Calculated properties

With PET-MAD-S 1.6 (machine-learned potential), we obtain for Au4 Ca1 Pd2 (I4/mmm) a minimum optical phonon frequency ω_min at the Γ point (imaginary modes negative) of 42.58 1/cm.